{"formula": "AlMo₃Si₂N₈H₃O", "sg": "#8", "xc": "r²SCAN+D4", "average volume per atom [Å^3/atom]": 9.3}